Simulation summary

Cu₂Al₃ [P3̄m1], N at a vacancy of Cu near Cu on Al's site, in place of one Al atom on the 2d site
functional: DFT (PBEsol)
remark: not checked against measurements
formation energy relative to that of interstitial N next to a vacancy of Al, vacancy on the 2d Al site, in a hole beside the vacant site: -1.32 eV